Computed values

Within PBEsol on HSE06 geometries, the model's 2 Hf atoms bonded to eight O in the amorphous HfO2 in a stack of HfO2 on (0001) GaN (remark: atoms' shifts narrowly missed their lab check; one small model of the interface; the frozen core made Hf's shifts 21% too large in test molecules) is found to have a mean initial-state Hf 4f binding-energy shift (relative to the mean line inside the amorphous HfO2) of 0.44 eV, a lowest initial-state Hf 4f binding-energy shift (relative to the mean line inside the amorphous HfO2) of 0.21 eV and a highest initial-state Hf 4f binding-energy shift (relative to the mean line inside the amorphous HfO2) of 0.67 eV.
The model's 3 Hf atoms bonded to seven O in the amorphous HfSiO4 in a stack of HfSiO4 on (001) silicon was studied in PBEsol on HSE06 geometries (remark: atoms' shifts narrowly missed their lab check; one small model of the interface; the frozen core made Hf's shifts 21% too large in test molecules), where its mean initial-state Hf 4f binding-energy shift (relative to the mean line inside the amorphous HfSiO4) equals -0.01 eV, its lowest initial-state Hf 4f binding-energy shift (relative to the mean line inside the amorphous HfSiO4) equals -0.60 eV and its highest initial-state Hf 4f binding-energy shift (relative to the mean line inside the amorphous HfSiO4) equals 0.68 eV.
The model's 15 Hf atoms bonded to seven O in the amorphous HfO2 in a stack of HfO2 on indium-terminated (001) InP was studied in PBEsol on HSE06 geometries (remark: atoms' shifts narrowly missed their lab check; one small model of the interface; the frozen core made Hf's shifts 21% too large in test molecules), where its mean initial-state Hf 4f binding-energy shift (relative to the mean line inside the amorphous HfO2) equals 0.08 eV, its lowest initial-state Hf 4f binding-energy shift (relative to the mean line inside the amorphous HfO2) equals -0.63 eV and its highest initial-state Hf 4f binding-energy shift (relative to the mean line inside the amorphous HfO2) equals 0.53 eV.